Simulation summary

According to DFT-HSE06, an added F atom (bonded to 1 Zr at 2.07 Å and 1 Hf at 2.17 Å with an angle of 123°; 0.7 Å into the orthorhombic Hf0.5Zr0.5O2 from the interface) at an O vacancy with added F (charge +1; 0.7 Å into the orthorhombic Hf0.5Zr0.5O2 from the interface) in a stack of orthorhombic Hf0.5Zr0.5O2(100) on amorphous SiO2 (remark: one small model of the interface; the alloy is an ordered stand-in) has an intrinsic-atomic-orbital (IAO) charge of F (ground state) of -0.49 e.